Computed values

Crystal & Symmetry & System & Theory & Remark & Result \\
\hline
columbium & Im-3m & migration of the oxygen interstitial, rate-limiting transition state for 3D diffusion, O adjacent to 4 Nb & r2SCAN & - & vibrational energy ħω of O in the fixed host (lower of two modes across the path) 60 meV; vibrational energy ħω of O in the fixed host (higher of two modes across the path) 60 meV \\
dipalladium silicide & P-62m & O_i, a further low-energy defect structure, 2 Si adjacent to the O atom, which lies 1.75 Å from the closest ideal Si site & r2SCAN & - & vibrational energy ħω of O in the fixed host (lowest of three modes) 21 meV; vibrational energy ħω of O in the fixed host (middle of three modes) 21 meV; vibrational energy ħω of O in the fixed host (highest of three modes) 77 meV \\
titanium monoaluminide & P4/mmm & bound O–vacancy pair, with the vacancy on the Al site,, O coordinated by 1 Al and 4 Ti, one Ti displaced from its lattice site onto the Al sublattice & r2SCAN & run without spin, though r2SCAN would give the crystal moments & vibrational energy ħω of O in the fixed host (lowest of three modes) 44 meV; vibrational energy ħω of O in the fixed host (middle of three modes) 55 meV; vibrational energy ħω of O in the fixed host (highest of three modes) 58 meV \\
titanium disilicide & Fddd & bound O–vacancy pair, with the vacancy on the Si site,, O coordination: 1 Si + 2 Ti & r2SCAN & - & vibrational energy ħω of O in the fixed host (lowest of three modes) 33 meV; vibrational energy ħω of O in the fixed host (middle of three modes) 56 meV; vibrational energy ħω of O in the fixed host (highest of three modes) 70 meV \\
tantalum(IV) carbide & Fm-3m & bound O–vacancy pair, with the vacancy on the Ta site,, O coordinated to 5 Ta, host C in off-lattice positions & r2SCAN & - & vibrational energy ħω of O in the fixed host (lowest of three modes) 38 meV; vibrational energy ħω of O in the fixed host (middle of three modes) 38 meV; vibrational energy ħω of O in the fixed host (highest of three modes) 50 meV \\
titanium monosilicide & Pnma & O_i, most favorable position, O surrounded by 1 Si and 3 Ti atoms & r2SCAN & - & vibrational energy ħω of O in the fixed host (lowest of three modes) 56 meV; vibrational energy ħω of O in the fixed host (middle of three modes) 67 meV; vibrational energy ħω of O in the fixed host (highest of three modes) 69 meV \\